ordered Sn0.5Si0.5O2 (Cc), applied [001]–[010] shear of +1.5% by r²SCAN => average distance from each atom to its closest neighbor 1.670 Å, shortest O nearest-neighbour distance 1.605 Å, longest O–neighbour distance in the first coordination sphere 1.641 Å
VSe2 (R3m), on the lattice of TaSe2 by rev-vdW-DF2 => average distance from each atom to its closest neighbor 2.526 Å, mean bond length between the V site and its 6 nearest neighbours 2.527 Å
PtCo2CuRuAl5 (Cm), +3% [010] uniaxial strain, lateral dimensions fixed by r²SCAN => average distance from each atom to its closest neighbor 2.457 Å, shortest Al nearest-neighbour distance 2.354 Å, longest Al–neighbour distance in the first coordination sphere 3.109 Å
CaCu5-type lanthanum pentanickel (P6/mmm), applied [0001]–[11-20] shear of +3.38% by PBEsol => average distance from each atom to its closest neighbor 2.466 Å, shortest Ni nearest-neighbour distance 2.386 Å, longest Ni–neighbour distance in the first coordination sphere 2.457 Å
TiGe3 (Cmcm), on the lattice of ScGe3 by r²SCAN => average distance from each atom to its closest neighbor 2.624 Å, mean bond length between the Ti site and its 10 nearest neighbours 2.893 Å
HfTa4 (Fmmm), in the TiTa4 lattice by r²SCAN => average distance from each atom to its closest neighbor 2.813 Å, mean bond length between the Hf site and its 8 nearest neighbours 2.893 Å
Ta3SnO8 (P2), on the lattice of V3SnO8 by r²SCAN => average distance from each atom to its closest neighbor 1.952 Å, mean bond length between the Ta site and its 6 nearest neighbours 2.010 Å
MgLuPd4In2 (R-3m), +1.5% [0001] uniaxial strain, lateral dimensions fixed by r²SCAN => average distance from each atom to its closest neighbor 2.809 Å, shortest Pd nearest-neighbour distance 2.794 Å, longest Pd–neighbour distance in the first coordination sphere 3.384 Å
Na2Fe2OSe2 (I4/mmm), moments aligned ↑↑↓↓ by PBEsol => average distance from each atom to its closest neighbor 2.350 Å
GdCo2Ge2 (I4/mmm), applied [001]–[100] shear of +3% by PBEsol => average distance from each atom to its closest neighbor 2.442 Å, shortest Gd nearest-neighbour distance 3.023 Å, longest Gd–neighbour distance in the first coordination sphere 3.246 Å
ordered SnSe0.5Te0.5, 2D slab, biaxial in-plane strain ε = +1.2% by HSE06 => average distance from each atom to its closest neighbor 2.804 Å, vertical distance between the top and bottom atoms 9.375 Å, shortest Se nearest-neighbour distance 2.718 Å, longest Se–neighbour distance in the first coordination sphere 2.851 Å
TaRh2 (Immm), in the TaPd2 lattice by r²SCAN => average distance from each atom to its closest neighbor 2.772 Å, mean bond length between the Rh site and its 12 nearest neighbours 2.804 Å
Sn2CdTe3 (C2/c), in the Sn2GeTe3 lattice by r²SCAN => average distance from each atom to its closest neighbor 3.082 Å, mean bond length between the Cd site and its 6 nearest neighbours 3.079 Å
RbCdCl2Br (P4/mmm), on the lattice of CsCdCl2Br by HSE06 => average distance from each atom to its closest neighbor 2.895 Å, mean bond length between the Rb site and its 12 nearest neighbours 3.809 Å
ordered MgGe0.5Si0.5O3 (Cc), +2.4% [001] uniaxial strain, lateral dimensions fixed by r²SCAN => average distance from each atom to its closest neighbor 1.753 Å, shortest Mg nearest-neighbour distance 2.017 Å, longest Mg–neighbour distance in the first coordination sphere 2.519 Å
TaReS2Se2, 2D slab by PBEsol => average distance from each atom to its closest neighbor 2.436 Å, vertical distance between the top and bottom atoms 3.292 Å, lattice parameter a 3.234 Å, b lattice parameter 5.596 Å, mean bond length between the Re site and its 6 nearest neighbours 2.451 Å
tin(II) sulfide, 2D slab, in the SnSe lattice by PBEsol => average distance from each atom to its closest neighbor 2.548 Å, vertical distance between the top and bottom atoms 2.718 Å, mean bond length between the S site and its 5 nearest neighbours 2.921 Å
MgZrPd2 (Cmmm), (100) plane strained biaxially by +4.5%, remaining dimensions unchanged by r²SCAN => average distance from each atom to its closest neighbor 2.880 Å, shortest Zr nearest-neighbour distance 2.856 Å, longest Zr–neighbour distance in the first coordination sphere 3.672 Å
Cu2PbSnSeTe3 (Ama2), in the Cu2CdSnSeTe3 lattice by r²SCAN => average distance from each atom to its closest neighbor 2.573 Å, mean bond length between the Pb site and its 4 nearest neighbours 3.020 Å
CuZnHgBS4 (I-4), on the lattice of CuZnHgBSe4 by HSE06 => average distance from each atom to its closest neighbor 2.210 Å, average distance from the S site to its first coordination shell 2.002 Å
molybdenum(VI) fluoride (P-31m), in the ReF6 lattice by r²SCAN+D3(BJ) => average distance from each atom to its closest neighbor 1.836 Å, mean bond length between the Mo site and its 6 nearest neighbours 1.836 Å
tetragonal silicon(IV) sulfide, applied [110]–[001] shear of +2.4% by HSE06 => average distance from each atom to its closest neighbor 2.134 Å, shortest S nearest-neighbour distance 2.132 Å, longest S–neighbour distance in the first coordination sphere 2.139 Å
Zr5NbC2As2 (Amm2), on the lattice of Ti5NbC2As2 by r²SCAN => average distance from each atom to its closest neighbor 2.233 Å, mean bond length between the Zr site and its 2 nearest neighbours 2.195 Å
ordered LaAs0.125P0.375Sb0.5 (I4/mmm), in the Y8AsP3Sb4 lattice by r²SCAN => average distance from each atom to its closest neighbor 2.981 Å, mean bond length between the La site and its 6 nearest neighbours 2.991 Å
ordered Al0.5Ga1.5Sn2O7 (P1), in the AlGa3Ge4O14 lattice by PBEsol => average distance from each atom to its closest neighbor 1.872 Å, mean bond length between the Sn site and its 4 nearest neighbours 1.988 Å
TaCo2Al (Fm-3m), +2% biaxial strain in the (110) plane, other dimensions held by PBEsol => average distance from each atom to its closest neighbor 2.565 Å, shortest Co nearest-neighbour distance 2.564 Å, longest Co–neighbour distance in the first coordination sphere 2.603 Å
orthorhombic AgCNS (Pnnm), +3% biaxial strain in the (001) plane, other dimensions held by r²SCAN => average distance from each atom to its closest neighbor 1.545 Å, shortest S nearest-neighbour distance 1.650 Å, longest S–neighbour distance in the first coordination sphere 1.650 Å
Fe2CoPd (I4/mmm), in the Fe2CoNi lattice by PBEsol => average distance from each atom to its closest neighbor 2.466 Å, mean bond length between the Pd site and its 12 nearest neighbours 2.479 Å
C5H10F6N2O4Se2 (P2_1/c), in the C5H10F6N2O4S2 lattice by rVV10 => average distance from each atom to its closest neighbor 1.298 Å, mean bond length between the Se site and its 3 nearest neighbours 1.702 Å
Rh4CoSi2 (R-3m), magnetic moments in a 120° spiral by PBEsol => average distance from each atom to its closest neighbor 2.434 Å
BaFePdP2 (F222), on the lattice of BaFeNiP2 by PBEsol => average distance from each atom to its closest neighbor 2.466 Å, mean bond length between the Pd site and its 4 nearest neighbours 2.280 Å
Mo3V2 (P4/mmm), on the lattice of Mo3Cr2 by PBEsol => average distance from each atom to its closest neighbor 2.604 Å, mean bond length between the V site and its 8 nearest neighbours 2.601 Å